* Sr2MgZn [P4/mmm], (110) surface, 5.5 Å film: HSE06 (remark: doubtful: it includes the strain energy of another functional's geometry) surface energy 0.45 J/m2
* strontium trisulfide (SrS₃) [No. 41], (100) slab, 13.5 Å thick: MS-B86bl surface energy 0.20 J/m2
* NiCu2Al2 [Cm], (010) surface, 5.3 Å film: WC (remark: doubtful: it includes the strain energy of another functional's geometry) surface energy 2.10 J/m2
* YNi₄Sb₂(100) surface [No. 136], 7.4 Å thick: r²SCAN surface energy 1.31 J/m2
* CsNaTe [P4/nmm], (100) surface, 7.9 Å film: r²SCAN+D4 (remark: doubtful: it includes the strain energy of another functional's geometry) surface energy 0.34 J/m2
* ordered Hf₀.₅Ti₀.₅NiSi(112̄0) surface [No. 160], 7.9 Å thick: MACE-MPA-0 (machine-learned potential) surface energy 2.05 J/m2
* Au₅Cu₄Ge(101) surface [No. 123], 12.2 Å thick: SOGGA (remark: doubtful: it includes the strain energy of another functional's geometry) surface energy 1.37 J/m2
* Cr2TeO6 [P42/mnm], (001) surface, 4.6 Å film: SevenNet-l3i5 (machine-learned potential) surface energy 1.91 J/m2
* Mg₂Pt(101) surface [No. 140], 18.9 Å thick: LDA (remark: doubtful: it includes the strain energy of another functional's geometry) surface energy 1.31 J/m2
* Pt₂Cu₅(001) surface [No. 15], 10.2 Å thick: MEAM (force field) surface energy 1.87 J/m2
* Zr₄NbPd₃(110) surface [No. 123], 12.0 Å thick: HSE06 (remark: doubtful: it includes the strain energy of another functional's geometry) surface energy 1.67 J/m2
* ordered Ta₀.₁Nb₀.₉(110) surface [No. 123], 9.2 Å thick: HSE12s (remark: doubtful: it includes the strain energy of another functional's geometry) surface energy 2.32 J/m2
* HfTaVC₂(112̄0) surface [No. 160], 6.2 Å thick: r²SCAN surface energy 3.23 J/m2
* AgCuAl4 [P3m1], (11-20) surface, 4.2 Å film: HSE06 (remark: doubtful: it includes the strain energy of another functional's geometry) surface energy 1.02 J/m2
* Ga₂Al₃O₈(100) surface [No. 12], 9.0 Å thick: r²SCAN surface energy 1.19 J/m2
* V3Ru5 [Pbam], (100) surface, 10.4 Å film: HSE06 (remark: doubtful: it includes the strain energy of another functional's geometry) surface energy 3.38 J/m2